{"compound": "SnPtS2Se2", "space_group": "P2/m", "system": "free-standing 2D crystal, layer number N = 1", "method": "rev-vdW-DF2", "EA [eV]": 4.93}
{"compound": "Sb2Te3", "space_group": "R-3m", "system": "free-standing 2D crystal, 3 layers thick", "method": "HSE03", "EA [eV]": 4.33}
{"compound": "HfSSe", "space_group": "P-3m1", "system": "free-standing 2D crystal, 2 layers thick", "method": "PBE+D3(BJ)", "EA [eV]": 5.05}
{"compound": "AlBAs2", "space_group": "R3m", "system": "(11-20) facet, film thickness 5.5 Å", "method": "r2SCAN", "EA [eV]": 3.84}
{"compound": "GeSe2", "space_group": "I-42d", "system": "(110) surface, 10.7 Å film", "method": "LDA", "EA [eV]": 4.96}
{"compound": "Li2O", "space_group": "Fm-3m", "system": "(110) facet, film thickness 13.1 Å", "method": "HSE06@PBE", "EA [eV]": 1.29}
{"compound": "YNbO4", "space_group": "P2_1", "system": "(100) facet, film thickness 15.3 Å", "method": "HSE06@PBE", "EA [eV]": 3.46}
{"compound": "wurtzite MgO", "system": "(11-20) facet, film thickness 9.9 Å", "method": "r2SCAN", "EA [eV]": 2.08, "lab value": "MgO (Fm-3m): electron affinity = 1.2 eV"}
{"compound": "3R-MoSSe", "space_group": "R3m", "system": "free-standing 2D crystal, 2 layers thick", "method": "LDA", "remark": "doubtful", "EA [eV]": 5.01}
{"compound": "diamond cubic Sn", "system": "(110) facet, 9.4 Å thick hydrogen-passivated film", "method": "PBE", "EA [eV]": 4.33}
{"compound": "zinc-blende MgSe", "space_group": "F-43m", "system": "(110) surface, 12.6 Å film", "method": "rSCAN", "EA [eV]": 3.24}
{"compound": "CsSbO2", "space_group": "C2/c", "system": "(001) facet, film thickness 9.4 Å", "method": "LDA", "EA [eV]": 2.30}